When HfO2 (polar orthorhombic Pca2₁) doped with Ba on 6.25% of the cation sublattice and charge-balanced by vacancies on 3.12% of O sites (clamped to the polar phase's (001) plane at +2% biaxial strain, in its own lowest orientation, one quasi-random Hf30Ba2O62 cell) is calculated with r2SCAN+rVV10, the average QTAIM atomic charge of Ba is 1.54 e, the average QTAIM atomic charge of Hf is 2.72 e and the average QTAIM atomic charge of O is -1.36 e.